Simulation summary

Formula & Space group & Case & Method & Result \\
\hline
PdTeSe & #156 & - & optB86b-vdW & electronic density of states near the Fermi level (within about 0.2 eV) 0.451 states/eV per atom; mean Fermi speed 6.141 10⁵ m/s \\
scandium digermanide & #63 & +2% biaxial strain in the (001) plane & PET-OMat-S (machine-learned potential) & total energy per atom referenced to zero strain 6.210 meV/atom; average in-plane normal stress (+ tensile, − compressive) 2.623 GPa \\